First-principles data

Compound  Space group  System  Theory  Remark  Result
MnFeAl2  Cmcm  (110) surface, 8.1 Å film  HSE06  -  density of states within about 0.2 eV of the Fermi energy 0.296 states/eV per atom; degree of spin polarisation around E_F -10.83 %; largest local magnetic moment (spin contribution) 3.810 Bohr magnetons
tetragonal CoPdNi₂  P4/mmm  (110) face, film thickness 9.1 Å  HSE06  doubtful: the run may have ended in a false, metastable or unconverged electronic or spin state  density of states within about 0.2 eV of the Fermi energy 0.158 states/eV per atom; degree of spin polarisation around E_F -4.87 %; largest local magnetic moment (spin contribution) 2.267 Bohr magnetons
monoclinic AuCu₂In₄  C2/m  (100) face, film thickness 7.1 Å  HISS  -  density of states within about 0.2 eV of the Fermi energy 0.270 states/eV per atom
rhombohedral CaPd₄Ga₂Al  R3̄m  (101̄0) face, film thickness 5.0 Å  PBEsol  doubtful  density of states within about 0.2 eV of the Fermi energy 0.409 states/eV per atom
tetragonal MoRh₂Zn  P4/mmm  -  TM  -  density of states within about 0.2 eV of the Fermi energy 0.605 states/eV per atom; average band velocity magnitude at E_F 5.374 10⁵ m/s
Ti₄AgZn  -  (110) film, thickness ~8 Å, Li replacing the outermost Ag atoms  PBEsol  -  density of states within about 0.2 eV of the Fermi energy 0.995 states/eV per atom; degree of spin polarisation around E_F 15.25 %; largest local magnetic moment (spin contribution) 0.894 Bohr magnetons
orthorhombic Ti₂TaGe₆  C222  (001) face, film thickness 13.5 Å  PBEsol  -  density of states within about 0.2 eV of the Fermi energy 0.683 states/eV per atom
trigonal CoAu₃Al₆  P3m1  (112̄0) face, film thickness 6.3 Å  LDA  doubtful  density of states within about 0.2 eV of the Fermi energy 0.466 states/eV per atom
CoIn2  Fddd  (010) surface, 7.0 Å film  r2SCAN  -  density of states within about 0.2 eV of the Fermi energy 0.434 states/eV per atom; degree of spin polarisation around E_F -23.85 %; largest local magnetic moment (spin contribution) 1.675 Bohr magnetons
HfAuCuIn  -  (110) film, slab thickness of about 9 Å  PBEsol  -  density of states within about 0.2 eV of the Fermi energy 0.472 states/eV per atom
YZnNiGe2  I-4m2  (100) surface, 4.0 Å film  r2SCAN  doubtful  density of states within about 0.2 eV of the Fermi energy 0.326 states/eV per atom
tetragonal AgZn₂Ga  P4/mmm  -  mBEEF  -  density of states within about 0.2 eV of the Fermi energy 0.262 states/eV per atom
tetragonal BaZrIr  P4/nmm  (100) face, film thickness 7.0 Å  LDA  -  density of states within about 0.2 eV of the Fermi energy 1.531 states/eV per atom
cubic AuZnGe  F4̄3m  (110) face, film thickness 6.4 Å  optB88-vdW  -  density of states within about 0.2 eV of the Fermi energy 0.324 states/eV per atom
tetragonal TiNb₄Mo₅  P4/mmm  (110) face, film thickness 6.8 Å  r2SCAN  doubtful  density of states within about 0.2 eV of the Fermi energy 0.991 states/eV per atom
tetragonal PdZrSb₂  P4/nmm  -  r2SCAN  -  density of states within about 0.2 eV of the Fermi energy 0.358 states/eV per atom
Mn3Co2  -  (001) film, about 9 Å thick ({11-21} on the underlying hexagonal axes)  BEEF-vdW  doubtful  density of states within about 0.2 eV of the Fermi energy 1.320 states/eV per atom; degree of spin polarisation around E_F -7.64 %; largest local magnetic moment (spin contribution) 3.352 Bohr magnetons
Y3PtAl3Si2  P-62m  (10-10) surface, 11.8 Å film  HSE06  doubtful  density of states within about 0.2 eV of the Fermi energy 0.216 states/eV per atom
rhombohedral Ti₂Au₂C  R3̄m  (101̄1) face, film thickness 10.5 Å  r2SCAN+SOC  -  density of states within about 0.2 eV of the Fermi energy 0.524 states/eV per atom
trigonal silicon monotelluride  P3̄m1  sheet, 2-layer-thick film  LDA  -  density of states within about 0.2 eV of the Fermi energy 0.146 states/eV per atom
HfNbCSn  -  (10-10) film, thickness ~8 Å, Ge replacing the outermost Sn atoms  LDA  -  density of states within about 0.2 eV of the Fermi energy 0.677 states/eV per atom
ScCrAs2  R-3m  (11-20) surface, 3.8 Å film  HSE06  -  density of states within about 0.2 eV of the Fermi energy 0.198 states/eV per atom; degree of spin polarisation around E_F 99.79 %; largest local magnetic moment (spin contribution) 3.383 Bohr magnetons
NiAgIn2  Imm2  (010) surface, 4.3 Å film  r2SCAN  doubtful: the cells may differ in a second way, such as a distortion that only some of them made, so their differences needn't come from the stated change  density of states within about 0.2 eV of the Fermi energy 0.643 states/eV per atom
Fr2NbBr6  Fm-3m  -  SCAN+rVV10  -  density of states within about 0.2 eV of the Fermi energy 1.303 states/eV per atom